crystal  case  method  remark  Arrhenius activation energy E_a with the adsorbed state as initial state, T = 250 °C [eV]  log10 of the first-order rate constant for reaction of the adsorbed species, in s⁻¹, at 250 °C  decadic logarithm of the reverse reaction rate constant, k in s⁻¹, at 250 °C  lg of the reactive collision probability at the surface at 250 °C
OH-terminated amorphous HfO₂ (6.7 OH nm⁻²)  reaction [C6H6N]* + LaCp3 → C5H5* + [C6H6N]La(C5H5)2 (LaCp3 = tris(cyclopentadienyl)lanthanum) at a full inhibitor layer of aniline (bound by aniline + OH* → C6H6N* + H2O; 4.2 per nm²), 1.19 nm² cell, gas at 10 Pa  transition-state theory on rev-vdW-DF2//r²SCAN+rVV10  not checked against measurements; from a constrained structure, not a true saddle; one patch of a glass that a learned potential made; the constraint may raise the top; with estimated vibrations  2.22  -9.9  2.8  -21.2